Simulation summary

PtSe2, substitutional hafnium impurity at the platinum site in a sheet, 1-in-12 replacement
functional: DFT (PBEsol)
substitution energy: -2.20 eV

CrCo2Si [Fm-3m], substitutional iron impurity at the chromium site, 1-in-8 replacement
functional: DFT (PBEsol)
substitution energy: -0.24 eV

BiSb5Te6 [P3m1], substitutional sulfur impurity at the tellurium site (site 1 of 6), 1-in-18 replacement
functional: PBE+D3(BJ)
remark: doubtful
substitution energy: -0.11 eV

WGeSi [Amm2], substitutional indium impurity at the germanium site (next to 5 Ge and 5 W), 1-in-8 replacement
functional: DFT (PBEsol)
substitution energy: 1.23 eV

3C-GeC, substitutional aluminum impurity at the germanium site, 1-in-16 replacement
functional: PET-OMat-S (machine-learned potential)
substitution energy: -0.20 eV

Mg2PCl [R3m], substitutional tellurium impurity at the chlorine site, at a (0001) biaxial strain of +1.2% (ordered structure's axes), site fraction 1/7
functional: DFT (PBE)
substitution energy: 1.18 eV

ordered In0.75Al0.25N [Cm], substitutional silicon impurity at the nitrogen site (site 3 of 4), 1-in-16 replacement
functional: MACE-MPA-0 (machine-learned potential)
substitution energy: 2.83 eV

antiperovskite Na3OBr, substitutional sulfur impurity at the bromine site, 1-in-8 replacement
functional: PET-OMat-S (machine-learned potential)
substitution energy: 1.45 eV

Ca2NiH4 [Cmmm], substitutional lithium impurity at the calcium site, 1-in-8 replacement
functional: DFT (r2SCAN)
remark: doubtful: it includes the strain energy of another functional's geometry
substitution energy: 0.79 eV

Tl3Al3Se5Te [Cm], substitutional titanium impurity at the aluminum site (site 3 of 3), 1-in-9 replacement
functional: PET-OMat-S+D3(BJ) (machine-learned potential)
substitution energy: 0.53 eV

SnSi2CGe2 [P1], substitutional gallium impurity at the tin site (next to 2 C and 2 Ge), 1-in-6 replacement
functional: DFT-LDA
remark: doubtful: it includes the strain energy of another functional's geometry
substitution energy: -0.71 eV

IrPt7 [Cmmm], substitutional indium impurity at the iridium site, 1-in-4 replacement
functional: DFT (PBE)
remark: doubtful: it includes the strain energy of another functional's geometry
substitution energy: -1.45 eV